First-principles data

PBEsol gives rhombohedral ZnSiF$_{6}$ in R$\bar{3}$, #148 (remark: without LO-TO splitting) a top optical phonon of 687 cm-1.